With r²SCAN, we obtain for ZnPt2MgBa [No. 119] a color coordinate L* of 74, a redness (a*) of 1, a CIE 1976 b* coordinate of 0.00 and a C*ab of 1.